Computed values

crystal & system & method & remark & result \\
\hline
Al-doped m-HfO$_2$ (P21/c), 6.25 cat% Al, with 1.56% compensating O vacancies & clamped to the polar phase's (111) plane at -2% biaxial strain, in its own lowest orientation, one quasi-random Hf30Al2O63 cell & r2SCAN+rVV10 & the monoclinic phase is strongly distorted & volume per cation site 33.80 Å³; mean in-plane stress (positive if tensile) -3.1 GPa \\
monoclinic HfO$_2$ & lead incorporated on the hafnium sublattice, net spin 0 μB at charge 0 and 1 μB at charge -1 & HISS & one charge is never the lowest (negative U); the host also self-traps holes; such barriers missed their lab check, and real ones can be far lower & classical capture barrier from the configuration-coordinate curves (hole capture at charge -1) 1.82 eV; Marcus capture barrier (hole capture at charge -1) 1.41 eV \\
gaseous SiH2(SiMe3) & name: dihydrido(trimethylsilyl)silicon & ωB97M-V without VV10//ωB97X-D3(BJ) & not checked against measurements & mean static electronic polarizability 15.2 Å³ \\
W(110) with Mo in a quarter of its top layer & - & r2SCAN+rVV10 & the added element's arrangement is assumed & work function 4.90 eV \\
densified glassy SiO$_2$ & reaction Si-O + H2O → Si-OH + H-O of one molecule with one Si-O bond, mean over 3 typical bonds & r2SCAN on r2SCAN+rVV10 geometries & the same calculation in r2SCAN+rVV10 missed its lab check on reaction energies; the glass is a bond-switching model; at some sites the attacked bond doesn't fully break & reaction energy (from the free gas and the empty glass, negative if favourable) 1.06 eV \\
host Hf-O bond close to the interface of an amorphous HfO$_2$ film on amorphous InGaZnO$_4$ & 1.5 Å into the amorphous HfO2 from interface 2, total charge 0, reaction: Hf-O + H2 → Hf-H + H-O & r2SCAN+rVV10 & one path at one site in one model; more than one step, with one saddle converged; not checked against measurements & forward barrier 0.82 eV; reverse barrier 0.42 eV \\
Si(111) with one H on each top Si atom & etch step (*Si)SiCl3 + Cl(g) → *Si• + SiCl4(g) (Cl• breaking the last Si-Si back bond; once the site has reacted with 2 HCl), 1.15 nm² cell & RPBE//r2SCAN+rVV10 & not checked against measurements; without the halogen atom's spin-orbit coupling & adsorption energy before reaction (negative if bound) -0.22 eV; reaction energy (from the separated reactants to the separated products) -3.48 eV \\
gaseous BH & - & PBE0-D3(BJ) & - & B-H distance (centre to ligand) 1.234 Å; intrinsic atomic orbital charge on the central B -0.01 e; Bader charge on the central B 0.68 e \\